First-principles data

Compound  Case  Theory  Remark  Result
Ge-Ge bond-breaking attack of NH2O⁻(aq) on the GeH(OH)2-GeH3 cluster model of germanium  3 further explicit waters, etchant at 1 mol/L, associative path  PBE0-D3(BJ)/SMD//B3LYP-D4  this method missed its lab check; ωB97M-V's barriers for Ge and SiGe are far above those from measured etch rates  maximum Gibbs energy rise from the reactants or any minimum to a later transition state at 25 °C 73.0 kJ/mol; base-10 logarithm of the per-bond Eyring rate in s⁻¹ at 25 °C and an etchant concentration of 1 mol L⁻¹ 0.0
Si-O hydrolysis step in acidic wet etching of SiO2 (modeled by the Si(OH)F2-OSiH3 cluster) with aqueous H3O⁺  4 further explicit waters, etchant at 1 mol/L, associative path  ωB97M-V/SMD//B3LYP-D4  this method missed its lab check; probably too high, as the hydronium must stay beside the bond  maximum Gibbs energy rise from the reactants or any minimum to a later transition state at 25 °C 61.5 kJ/mol; base-10 logarithm of the per-bond Eyring rate in s⁻¹ at 25 °C and an etchant concentration of 1 mol L⁻¹ 2.0; log k2 (Eyring, per bond, k2 in M⁻¹ s⁻¹, 25 °C, infinite dilution) 2.0
the aqueous cleavage of the Si-N bond of SiF3-NHSi(OH)3 (a cluster model of silicon nitride) by water (helped by H3PO4)  3 further explicit waters, etchant at 1 mol/L, associative path  LC-ωPBE-D3(BJ)/SMD//B3LYP-D4  this method missed its lab check; ωB97M-V's Si-N barriers are far below those from measured etch rates  maximum Gibbs energy rise from the reactants or any minimum to a later transition state at 25 °C 66.7 kJ/mol; base-10 logarithm of the per-bond Eyring rate in s⁻¹ at 25 °C and an etchant concentration of 1 mol L⁻¹ 1.1
Si–N bond-breaking reaction of Si(NH2)(OH)2-NHSiH3 (a cluster representing silicon nitride) with F⁻ and NH4⁺ in water  3 further explicit waters, etchant at 1 mol/L, its parts already together, associative path  ωB97M-V/SMD//B3LYP-D4  this method missed its lab check; probably overstates the barrier, as another protonated group would leave first; ωB97M-V's Si-N barriers are far below those from measured etch rates  Gibbs energy of activation at 25 °C taken as the largest increase from the reactants or any preceding minimum on or off the reaction path 60.4 kJ/mol; log10 of the pseudo-first-order Eyring rate constant per bond in s⁻¹ at 25 °C and 1 mol/L preassociated etchant 2.2
reaction of the HF2⁻ anion with TaO(OH)2–OTaO(OH)2 (model compound for Ta2O5) that cleaves the Ta–O linkage in water  4 further explicit waters, etchant at 1 mol/L, a path on which the metal first binds the new group  LC-ωPBE-D3(BJ)/SMD//B3LYP-D4  this method missed its lab check; the metal has fewer neighbors than in many solids, so may react far more easily than its film; the metal may hold too few waters; ωB97M-V's barriers on metals are below measured ones; forms with a further bridge, which can be much lower, were left out  maximum Gibbs energy rise from the reactants or any minimum to a later transition state at 25 °C 58.1 kJ/mol; base-10 logarithm of the per-bond Eyring rate in s⁻¹ at 25 °C and an etchant concentration of 1 mol L⁻¹ 2.6
aqueous cleavage of the Si-O bond of Si(OH)2-O in the ring Si(OH)2O(SiH2O) (a cluster model of strained SiO2) by two HF  3 further explicit waters, etchant at 1 mol/L, its parts already together, associative path  DLPNO-CCSD(T)/CBS//B3LYP-D4 plus ωB97M-V/SMD solvation  this method missed its lab check  maximum Gibbs energy rise from the reactants or any minimum to a later transition state at 25 °C 42.0 kJ/mol; log10 of the pseudo-first-order Eyring rate constant per bond in s⁻¹ at 25 °C and 1 mol/L preassociated etchant 5.4
aqueous cleavage of the Si-O bond of Si(OH)2F-OH by HF2⁻ with NH4⁺  3 further explicit waters, etchant at 1 mol/L, its parts already together, associative path  PBE0-D3(BJ)/SMD//B3LYP-D4  this method missed its lab check  maximum Gibbs energy rise from the reactants or any minimum to a later transition state at 25 °C 35.5 kJ/mol; log10 of the pseudo-first-order Eyring rate constant per bond in s⁻¹ at 25 °C and 1 mol/L preassociated etchant 6.6
Ge-Ge bond-breaking attack of HF2⁻(aq) on the Ge(GeH3)(OH)F-GeH3 cluster model of germanium  3 further explicit waters, etchant at 1 mol/L, associative path  LC-ωPBE-D3(BJ)/SMD//B3LYP-D4  this method missed its lab check; ωB97M-V's barriers for Ge and SiGe are far above those from measured etch rates  maximum Gibbs energy rise from the reactants or any minimum to a later transition state at 25 °C 145.4 kJ/mol; base-10 logarithm of the per-bond Eyring rate in s⁻¹ at 25 °C and an etchant concentration of 1 mol L⁻¹ -12.7
Si-N bond breaking by acid hydrolysis (H3O⁺ in water, Si3N4 cluster model SiF3-NHSiH3)  4 further explicit waters, etchant at 1 mol/L, associative path  LC-ωPBE-D3(BJ)/SMD//B3LYP-D4  this method missed its lab check; probably too high, as the hydronium must stay beside the bond; ωB97M-V's Si-N barriers are far below those from measured etch rates  maximum Gibbs energy rise from the reactants or any minimum to a later transition state at 25 °C 39.3 kJ/mol; base-10 logarithm of the per-bond Eyring rate in s⁻¹ at 25 °C and an etchant concentration of 1 mol L⁻¹ 5.9
wet-chemical oxidation by aqueous H2SO5 of the Si-Si bond of SiH2-Si on a Si(100)-like edge of a 10-atom Si cage cluster passivated with H  3 further explicit waters, etchant at 1 mol/L, its parts already together, one-step oxidation  PBE0-D3(BJ)/SMD//B3LYP-D4  this method missed its lab check  maximum Gibbs energy rise from the reactants or any minimum to a later transition state at 25 °C 125.8 kJ/mol; log10 of the pseudo-first-order Eyring rate constant per bond in s⁻¹ at 25 °C and 1 mol/L preassociated etchant -9.2
aqueous etching of the B–O linkage of the cluster BF2-OSi(OH)3, modelling borosilicate glass, by HF in combination with HCl  3 further explicit waters, etchant at 1 mol/L, its parts already together, an alternative to the lowest path found, associative path  ωB97M-V/C-PCM//B3LYP-D4  this method missed its lab check; rough, as a constrained structure stands in for a saddle  maximum Gibbs energy rise from the reactants or any minimum to a later transition state at 25 °C 63.1 kJ/mol
the aqueous cleavage of the Si-C bond of Si(OH)3-C2H5 (a cluster model of a low-k film, as made or after a plasma) by acid hydrolysis with H3O⁺  3 further explicit waters, etchant at 1 mol/L, dissociative path  PBE0-D3(BJ)/SMD//B3LYP-D4  this method missed its lab check; probably too high, as the hydronium must stay beside the bond  maximum Gibbs energy rise from the reactants or any minimum to a later transition state at 25 °C 161.9 kJ/mol; base-10 logarithm of the per-bond Eyring rate in s⁻¹ at 25 °C and an etchant concentration of 1 mol L⁻¹ -15.6
bond-cleaving attack of HF, accompanied by H3PO4, on the Si–N bond of the Si3N4 cluster model Si(NHSiH3)(NH2)2-NHSiH3 in water  3 further explicit waters, etchant at 1 mol/L, its parts already together, associative path  ωB97M-V/C-PCM//B3LYP-D4  this method missed its lab check; probably overstates the barrier, as another protonated group would leave first; ωB97M-V's Si-N barriers are far below those from measured etch rates  maximum Gibbs energy rise from the reactants or any minimum to a later transition state at 25 °C 34.3 kJ/mol; log10 of the pseudo-first-order Eyring rate constant per bond in s⁻¹ at 25 °C and 1 mol/L preassociated etchant 6.8
OH⁻-induced rupture of the Si–C bond of SiF3-CH2Si(OH)3 (a molecular model of SiC or SiCO) in aqueous media  3 further explicit waters, etchant at 1 mol/L, an alternative to the lowest path found, associative path  r2SCAN-D4/SMD//B3LYP-D4  this method missed its lab check  maximum Gibbs energy rise from the reactants or any minimum to a later transition state at 25 °C 128.7 kJ/mol
aqueous cleavage of the Si-H bond of Si(OH)-H on an edge of a ten-atom cage cut from silicon and capped with H, as on a (100) face (a cluster model of silicon) by HF2⁻ with NH4⁺  3 further explicit waters, etchant at 1 mol/L, its parts already together, an alternative to the lowest path found, associative path  ωB97M-V/C-PCM//B3LYP-D4  this method missed its lab check; rough, as a constrained structure stands in for a saddle  maximum Gibbs energy rise from the reactants or any minimum to a later transition state at 25 °C 101.4 kJ/mol
the aqueous cleavage of the Si-O bond of Si(CH3)(OH)2-OSiH3 (a cluster model of a low-k organosilicate) by acid hydrolysis with H3O⁺  6 further explicit waters, etchant at 1 mol/L, associative path  ωB97M-V/C-PCM//B3LYP-D4  this method missed its lab check; probably too high, as the hydronium must stay beside the bond  maximum Gibbs energy rise from the reactants or any minimum to a later transition state at 25 °C 74.6 kJ/mol; base-10 logarithm of the per-bond Eyring rate in s⁻¹ at 25 °C and an etchant concentration of 1 mol L⁻¹ -0.3